At the DFT-r2SCAN level, the (001) surface of V3GaC (Cmcm) shows a surface formation energy of 2.5 J/m².
At the r2SCAN+rVV10 level, Ta5O8 (P4/m) shows a volumetric mass density of 9.82 g/cm³, an energy relative to competing phases of 70 meV/atom, an atomization energy per atom of 7.62 eV per atom and a density of states at the Fermi level of 0.30 per eV per atom.
At the DFT-r2SCAN level, KIrGe (P4/nmm, tetragonal) shows a G of 21 GPa and a Young's modulus (Y) of 51 GPa.
According to DFT-PBEsol, Zr$_{2}$Ta$_{2}$C$_{3}$As (P6$_{3}$/mmc, hexagonal) has a volume per atom of 13 Å^3/atom.
At the DFT-HSE06 level, TiSnO$_{3}$ (P2$_{1}$/c, monoclinic) shows a computed E$_{g}$ (direct) of 2.56 eV and a volumetric mass density of 5.07 g/cm³.
At the DFT-r2SCAN level, AcIr2Si2 (P21/c) shows a net spin moment of 0.0 μ_B/atom.
At the DFT-r2SCAN level, Co$_{7}$Ge (C2/m, monoclinic) shows a bulk modulus K of 195 GPa.
At the DFT-r2SCAN level, ReCo$_{3}$Ni$_{2}$ (P$\bar{6}$2m, hexagonal) shows a bulk modulus K of 257 GPa.
At the DFT-HSE06 level, Be8Se9 (C2) shows a computed E$_{g}$ (direct) of 3.15 eV.
According to r2SCAN+U, TaMoO5 (C2/m) has a computed E$_{g}$ (direct) of 1.74 eV.
According to r2SCAN+rVV10, NaMg2Al2SbTe4 (Cm) has a volume per atom of 33 Å^3/atom.
At the DFT-r2SCAN level, Ba$_{8}$ScHf$_{3}$Ta$_{4}$O$_{24}$ (P3m1, trigonal) (remark: the magnetic order is undecided) shows a maximum local magnetic moment of 0.18 Bohr magnetons, a μ$_{0M}$ of 0.02 T and an E(lowest non-FM order) − E(FM) of 0.0 meV per magnetic atom.
According to r2SCAN+D4, W$_{6}$PoSe$_{6}$S$_{5}$ (P31m, trigonal) has a volumetric mass density of 8.78 g/cm³ and an energy relative to competing phases of 34 meV/atom.
According to DFT-r2SCAN, KMn$_{4}$Ir$_{2}$As$_{2}$ (P4/mmm, tetragonal) has a weighted surface energy γ̄ (Wulff shape) of 0.71 J/m², an area fraction of the dominant facet family in the Wulff shape of 62 %, a flatness of the equilibrium crystal shape of 3.35, a particle elongation (Gibbs–Wulff construction) of 1, a degree of sphericity of the equilibrium crystal habit of 0.72 and an E$_{form}$ (5 nm NP) of -0.387 eV per atom.
At the the study of a defect (r2SCAN, against HSE06's band edges, with one trapped carrier's self-interaction removed) level, As$_{\mathrm{Se}}$ in CsZnScSe$_{3}$ (Cmcm, orthorhombic) shows a defect formation energy at mid-gap under the most favorable growth conditions of 0.31 eV.
According to DFT-HSE06, Bi$_{4}$In$_{2}$S$_{9}$ (P$\bar{3}$c1, trigonal) has a computed E$_{g}$ (direct) of 1.26 eV.